Calculated properties

We ran ωB97M-V/C-PCM//B3LYP-D4 on H2O2/HCl oxidation of the Ge-Ge bond in Ge(GeH3)2(OH)-GeH3, a cluster model of germanium, in water (3 extra waters included explicitly, relative to the preassociated etchant at 1 M, single-step oxidation path) (remark: this method missed its lab check; the change with temperature is unreliable; ωB97M-V's barriers for Ge and SiGe are far above those from measured etch rates) and found that its log10 of the Eyring rate constant per bond (s⁻¹) at 80 °C and 1 M preassociated etchant is -7.6.
When C on O's site in alpha-Al2O3 in R-3c (net spin 1 μB at charge +1 and 2 μB at charge 0) is calculated with DD-r2SCAN (remark: one charge is never the lowest (negative U)), the generalized coordinate change ΔQ, charge states +1/0 is 3.92 amu^½ Å and the maximum ionic displacement between the +1 and 0 charge states is 0.67 Å.
When Fe on Si's site in 3C-SiC in F-43m (charge +2, 2 unpaired electrons, no free-carrier scattering, 1e20 defects/cm³) is calculated with HSE06 (partly with r2SCAN force constants) + T-matrix and Boltzmann transport (remark: the same calculation in r2SCAN missed its lab check on dopants that give free carriers; the defect's scattering is probably a little low; leaves out scattering by the defect's spin or reorientation; may not be converged in the phonon mesh; from a small supercell, whose images affect the defect strongly), the lattice thermal conductivity at room temperature with defect scattering from force-constant changes only is 322 W/m·K.
We ran r²SCAN on an O atom (bonded to 3 Ga and 1 Zn; 2.40 Å from the defect) at an O vacancy with one H 3.0 Å away (charge -1; as H on metal; the missing O was bonded to 2 Ga and 2 Zn; the metals nearest to the vacant site are Ga at 1.1 Å, Ga at 1.7 Å, Zn at 2.5 Å, Ga at 3.2 Å and Zn at 3.4 Å) in amorphous ternary oxide containing gallium and zinc in a mole ratio of 2 to 1 (remark: not checked against measurements; a learned potential made the glass; metals trap two of the electrons; includes a lasting rearrangement of the glass; without the cell's charged background, about 0.2 eV higher per unit of positive charge; with the core hole its sign may differ) and found that its initial-state contribution to the O 1s binding energy shift from the average over O atoms in the defect-free film is 0.03 eV and its defect-induced initial-state shift in the O 1s binding energy of the same atom is 0.51 eV.
We ran LAK on r2SCAN geometries on an O atom (bonded to 2 Ga and 1 Zn; 2.93 Å from the defect) at an O vacancy holding one H (charge +1; as H on metal; the missing O was bonded to 1 In, 1 Ga and 2 Zn; nearest metals Ga at 1.8 Å, Zn at 2.2 Å, In at 2.5 Å, Zn at 2.9 Å and Ga at 3.2 Å) in amorphous indium gallium zinc oxide with an atomic ratio of In:Ga:Zn = 1:1:2 (remark: such values missed their lab check; a learned potential made the glass) and found that its NQCC C_Q for ¹⁷O is 4.82 MHz.
When a Rh_{Ga} center in tetragonal ordered Ga0.5Al0.5Sb in P-4m2, #115 (ordered phase of the alloy) is calculated with HSE, the r_min(Rh–Sb), charge state q = -2 is 2.56 Å and the Rh dopant offset from the lattice site at q = -2 is 0.20 Å.
We ran r2SCAN+rVV10 on m-phase HfO2 (P21/c) containing aluminum at 9.38% and vanadium at 9.38% of all cations (fully relaxed, single Hf26Al3V3O64 SQS) and found that its effective CN of Al is 5.1, its mean Al bond length is 1.893 Å, its effective CN of Hf is 6.4, its mean Hf bond length is 2.108 Å, its effective CN of V is 4.4 and its mean V bond length is 1.805 Å.
We ran r2SCAN+rVV10 on the etch step (*O)3Si(OCH3) + H2O(g) → (*O)3Si(OH) + CH3OH(g) (H2O replacing OCH3) on α-cristobalite SiO2(101) with 4.9 OCH3 per nm² (1.63 nm² cell) (remark: charges from the smooth valence density) and found that its net Bader charge on the Si atom involved in the reaction at the transition state is 3.25 e and its net Bader charge on the H atom involved in the reaction at the transition state is 0.66 e.
When an O atom (neighbours Zn at 1.91 Å (which has 4 O), In at 2.09 Å (6 O), In at 2.10 Å (6 O)) in amorphous ternary oxide containing indium and zinc in a mole ratio of 1 to 2 (quenched, defect-free, sample ID 5, 1 eV broadening applied, energy calibrant: measured ZnO peak) is calculated with r2SCAN with a full core hole (remark: such values missed their lab check; a learned potential made the glass), the X-ray absorption onset E_onset at the O K edge (0.25 Mb criterion) is 531.47 eV, the spectral centroid Ec of the oxygen K-edge absorption in the range 528 to 548 eV is 538.18 eV, the O K-edge XANES peak energy (peak 1 of 2) is 533.1 eV and the E_peak (O K-edge XAS, 2nd of 2 peaks) is 536.3 eV.
We ran r²SCAN on N_{O}-N_{O} in α-quartz germanium oxide in P3121, #152 (charge +1, C1 symmetry, local vibrational mode: the 5th highest of 5, in a phonon gap) and found that its fraction of the mode's kinetic energy on the other of the two defect N atoms is 0.59, its mode kinetic energy fraction on one of the two defect N atoms is 0.09, its fractional contribution to the mode kinetic energy from an O atom in the neighbourhood of the defect is 0.07, its fractional contribution to the mode kinetic energy from a Ge neighbour 2.01 Å away from the N of the defect is 0.06 and its inclination to the c axis of the motion of the other atom of the defect's nitrogen pair is 56 °.
When nitrogen vacancy (V_N) in the vicinity of the HfO2/GaN(0001) interface (in GaN, 3.5 Å from interface 2 (GaN (000-1), N face, against HfO2), 4 Ga neighbours) is calculated with r²SCAN (remark: one site in one model; a metastable level in HSE06; the same calculation in HSE06 missed its lab check), the ε(+3/+2) − E_VBM, GaN is 0.26 eV and the ε(+2/+1) − E_VBM, GaN is 0.19 eV.
We ran rev-vdW-DF2 on the reaction Si3H8* → SiH3SiHSiH3* + H* on Ni/Si-terminated NiSi(010) (axes b < a < c) (remark: not checked against measurements; an adsorbate has partly split; the surface itself rearranges) and found that its reaction energy with each species adsorbed separately is -0.97 eV.
We ran harmonic transition-state theory on r2SCAN+rVV10//rev-vdW-DF2 on the reaction Ir(EtCp)* → Ir(cyclo[C(CH2CH2)CHCHCHCH])* + H* on Ir(100) (remark: the same calculation in rev-vdW-DF2 missed its lab check on barriers) and found that its log10 of the forward rate constant in s⁻¹ at 200 °C is 7.6, its log10 of the forward rate constant in s⁻¹ at 300 °C is 8.4 and its log10 of the forward rate constant in s⁻¹ at 400 °C is 8.9.
We ran PBEsol on HSE06 geometries on P on Si's site next to a vacancy of O in ZrSiO4 in I41/amd (charge 0, spin 1/2, about Cs symmetry, nucleus: Zr with 7 O at 2.12 to 2.28 Å, 3.67 Å from the atom with the most spin) (remark: hardly checked against measurements for such a metal; much of the isotropic part may be the PAW potential's error; the isotropic part is numerically unsure by about 3 MHz; the orbital term is left out, and may be large; the isotropic part lacks core polarization) and found that its ⁹¹Zr isotropic hyperfine coupling constant is -0.86 MHz.
When Co(CH3N(CH2)CH2CH2N(CH3)CH3) adsorbed on Al/Co-terminated CoAl(110) precovered with 2.2 I per nm² (0.91 nm² surface supercell) is calculated with rev-vdW-DF2 (remark: this method missed its lab check on clean surfaces), the reaction energy to form it from solid cobalt and gaseous CH4, NH3 and H2 is 5.18 eV and the E_ads − E_ads(clean surface), positive if weaker is -0.04 eV.
When an O atom (bonded to 1 In and 2 Ga; 3.34 Å from the defect) at interstitial H (charge +1; as a hydroxyl; nearest metals Ga at 2.4 Å, Zn at 2.6 Å, Zn at 2.7 Å, In at 2.7 Å and Ga at 3.0 Å) in amorphous indium gallium zinc oxide with an atomic ratio of In:Ga:Zn = 2:1:3 is calculated with r²SCAN (remark: such values missed their lab check; a learned potential made the glass), the NQCC C_Q for ¹⁷O is 4.88 MHz and the asymmetry ηQ of the quadrupole coupling tensor is 0.05.